DFT results

| compound | symmetry | functional | result |
|---|---|---|---|
| orthorhombic IrPd5 intermetallic | Cmmm | r2SCAN meta-GGA | mean Bader charge (Ir) -0.04 e; mean Bader charge (Pd) 0.01 e |
| Li10PbSi2O10 | C2/m | r2SCAN meta-GGA | hole mass (along b) 2.7 m_e; hole mass (along c) 6.7 m_e |
| monoclinic CaH2P4O12 | P21/c | r2SCAN meta-GGA | mean Bader charge (Ca) 1.70 e; mean Bader charge (H) 0.68 e; mean Bader charge (P) 3.88 e; mean Bader charge (O) -1.55 e |
| monoclinic Pd2GaAl8 intermetallic | C2/m | r2SCAN meta-GGA | bulk modulus 105 GPa |
| TaRh3Al2 | P4/mmm | r2SCAN meta-GGA | states at the Fermi level per eV per atom of its element (Ta 5d) 0.74; states at the Fermi level per eV per atom of its element (Rh 4d) 0.24; states at the Fermi level per eV per atom of its element (Al 3p) 0.089 |
| monoclinic AgHI | C2/m | r2SCAN+rVV10 | hole density of states mass 5.1 m_e; effective density of valence states at 300 K 2.8e+20 per cm³; distance to the next valence band 0.00 eV |
| tetragonal Ba2IrAu3Sn4 intermetallic | P-4m2 | r2SCAN meta-GGA | interband ε2 (3 eV) 9.2; interband ε2 (5 eV) 6.8 |
| trigonal CsKPH | P3m1 | HSE06 hybrid DFT | computed least direct gap 2.35 eV; computed band gap with spin-orbit coupling 1.98 eV |